Simulation summary

| Compound | System | Functional | Remark | BM shift (undoped host, RBA, same electron density n) [eV] | m*_opt (undoped host, rigid bands, same electron concentration) [m_e] | Unscreened plasma energy of the undoped host in the rigid-band approximation at the same electron concentration [eV] |
|---|---|---|---|---|---|---|
| β-Ga2O3 (C2/m) with substitutional I_O at a concentration of 3.2×10²¹ cm⁻³ (5.56% of O sites) | neutral-dopant supercell, site adjacent to 3 Ga atoms (1 on tetrahedral sites), cell held at the pristine r2SCAN lattice, spin-orbit coupling omitted | r²SCAN | the same calculation in HSE06 missed its lab check | 1.910 | 0.593 | 2.72 |